RbCdZrF<sub>7</sub> (Cmcm)
functional: r2SCAN meta-GGA
electron mass (along c): 0.63 m_e
electron mass (along a): 0.63 m_e
electron mass (along b): 0.66 m_e